Crystal, Symmetry, Method, Remark, Formation energy referenced to the C2/m phases of PdSnSe3 and PdSnS3 [meV per atom]
PdSnSeS2, C2/m, revTPSS, doubtful: it includes the strain energy of another functional's geometry, -4.470